Computed values

Within DD-PBE0 on HSE06 geometries, a nearest-neighbor Zr_In–Mg_In pair in c-In₂O₃ (charge +1, spin 1/2, on the In site with 6 O at a mean 2.18 Å and the In site with 6 O at a mean 2.19 Å, about C1 symmetry, nucleus: In with 6 O at 2.12 to 2.29 Å, 2.29 Å from the atom with the most spin) (remark: the isotropic part lacks core polarization) is found to have an indium-115 isotropic HFC constant of -49.1 MHz and an axial hyperfine parameter b for indium-115 (with A∥ = a + 2b) of -2.22 MHz.
A nearest-neighbor P_In–Mg_In pair in InP (charge 0, spin 1/2, about C1 symmetry, nucleus: In with 4 P at 2.55 to 2.60 Å, 6.38 Å from the atom with the most spin) was studied in HSE06 hybrid DFT (remark: rough, as it's sensitive to the k-mesh; the isotropic part lacks core polarization), where its indium-115 isotropic HFC constant equals 80.4 MHz and its axial hyperfine parameter b for indium-115 (with A∥ = a + 2b) equals 4.16 MHz.
In on Hf's site next to La on Hf's site in monoclinic HfO2 [P21/c] (charge -1, spin 1/2, about C1 symmetry, nucleus: In with 6 O at 2.08 to 2.26 Å, part of the defect, 2.69 Å from the atom with the most spin) was studied in DD-PBE0 on HSE06 geometries (remark: this charge is never the stable one; the isotropic part lacks core polarization), where its indium-115 isotropic HFC constant equals -72.3 MHz and its axial hyperfine parameter b for indium-115 (with A∥ = a + 2b) equals -2.09 MHz.
Within HSE06 hybrid DFT, a nearest-neighbor V_Zn–W_In pair in monoclinic InGaZnO₄ [No. 10] (Ga and Zn ordered in rows, charge 0, spin 1/2, on the In site with 6 O at a mean 2.19 Å, about C1 symmetry, nucleus: In with 6 O at 2.14 to 2.24 Å, 3.34 Å from the atom with the most spin) (remark: sensitive to the k-mesh; the isotropic part lacks core polarization) is found to have an indium-115 isotropic HFC constant of 272 MHz and an axial hyperfine parameter b for indium-115 (with A∥ = a + 2b) of 4.07 MHz.